Computed values

GGA-PBEsol predicts that GaAl3As4 in Amm2 has a first-shell Ga bond distance (max.) of 2.458 Å.

MACE-MPA-0 (machine-learned potential) predicts that ZnCd3Te4 in P-43m (uniaxial strain ε = -2.4% along [110]) has an atomic volume of 34.6 A^3/atom.

PBE+D3(BJ) gives antimony oxybromide in Pnma an atomic volume of 21.0 A^3/atom.

GW (G₀W₀@PBE) predicts that CsAlO2 in Fd-3m has a calculated smallest valence-to-conduction band gap at the same k-point of 6.701 eV.

GGA-PBE predicts that KTe2O6 in Fd-3m has a mass density of 4.474 g/cc, an avg. NN distance rNN of 2.133 Å, a lattice parameter a of 10.50 Å and a K-site bond length averaged over the 6 nearest neighbours of 3.196 Å.

r²SCAN predicts that Ge4Si in R-3m has a bulk modulus B of 77 GPa.

WC gives Ge2ZnO3 in C2/m an electron effective mass m* of 0.96 m_0.

GGA-PBE gives Mg3ZnO4 in Pmmm (+1.12% shear strain between [001] and [100]) a reciprocal of the direction-averaged inverse hole effective mass of 1.496 m_0, an elastic strain energy of 0.263 meV/atom and a shear stress τ of 0.763 GPa.

r²SCAN gives La2BiF2Cl in P4mm (remark: doubtful: the cell is unstable against strain in DFT) an elastic tensor component C11 of 104.7 GPa, an elastic tensor component C12 of 34.06 GPa, an elastic tensor component C13 of 56.75 GPa, an elastic tensor component C33 of 80.57 GPa and an elastic tensor component C44 of 0.12 GPa.

r2SCAN+D3(BJ) predicts that AgLaNCl in R3m (+3% (0001) biaxial strain, out-of-plane dimension fixed) has a calculated electronic band gap of 2.01 eV.

GGA-PBEsol predicts that W2Re in Fmmm (+2% biaxial strain in the (001) plane, other dimensions held) has a calculated electronic band gap of 0.00 eV.

GGA-PBEsol predicts that ThPd2Ge2 in I4/mmm has a bulk modulus B of 145 GPa.